Compound  Symmetry  System  Theory  Remark  Result
ZnBeSnGeN4  Pc  (110) surface  r2SCAN  may be polar  surface energy γ 1.77 J/m^2
AuVO4  C2/c  (11-1) surface  r2SCAN  -  VBM depth below vacuum 7.60 eV
CsHf2N3  P-3m1  -  HSE06  -  calculated smallest direct gap 2.82 eV
CaLaTaO4F2  P-1  -  HSE06  -  calculated VBM–CBM gap 5.94 eV
HfTi2C2  P-3m1  -  r2SCAN  -  bulk modulus B_0 159 GPa
GaO(NH2)  P2  -  r2SCAN+rVV10  -  formation enthalpy -0.95 eV atom⁻¹
CaBi6O4(PO4)4  P-1  -  r2SCAN  -  ρ_calc 6.88 g/cm³; formation energy ΔE_cp relative to the most competing phases -26 meV/atom; cohesive energy of the solid 4.88 eV atom⁻¹
CsNb6P3S6  P-62m  -  r2SCAN+rVV10  -  weighted surface energy of the Wulff shape 0.68 J/m^2; area fraction of the dominant facet family in the Wulff shape 61 %; flatness of the Wulff construction 3.57; elongation ratio of the Wulff shape 1; Wadell sphericity of the Wulff polyhedron 0.72; 5 nm particle formation energy -1.141 eV atom⁻¹
Cd13In2Se16  I-42m  Cu_i center  r2SCAN+rVV10  -  V(host + one Cu atom) − V(host) 18.0 Å³; Δμ_tot of the cell upon incorporation of a single Cu atom 0.00 Bohr magnetons
Cr5Si  Cmmm  -  PBEsol  -  net magnetization 0.00 μB per atom
AgS  Pnnm  -  r2SCAN+rVV10  -  calculated VBM–CBM gap 0.67 eV
Zr10Ni4Pt6In6Sb3Te  P1  neutral Va_In center, In-rich regime  r2SCAN  -  energy of formation 3.38 eV